Calculated properties

Q: What does DD-PBE0 on HSE06 geometries give for the Be-Mg pair (Be<sub>Al</sub>–Mg<sub>Al</sub>) in aluminum nitride (charge 0, spin 1, about C1 symmetry, nucleus: Al with 4 N at 1.87 to 1.90 Å, 1.88 Å from the atom with the most spin) (remark: the isotropic part lacks core polarization)?
A: The a<sub>iso</sub>(²⁷Al) is -13.9 MHz and the ²⁷Al dipolar hyperfine coupling b (A<sub>∥</sub> = a<sub>iso</sub> + 2b) is 0.55 MHz.

Q: What does HSE06 give for C on O's site next to C on O's site in α-Al2O3 in R-3c (charge +1, spin 1/2, about C1 symmetry, nucleus: Al with 3 O at 1.74 to 1.80 Å and 2 C at 2.02 to 2.06 Å, 2.02 Å from the atom with the most spin) (remark: the isotropic part lacks core polarization)?
A: The a<sub>iso</sub>(²⁷Al) is 16.3 MHz and the ²⁷Al dipolar hyperfine coupling b (A<sub>∥</sub> = a<sub>iso</sub> + 2b) is 2.69 MHz.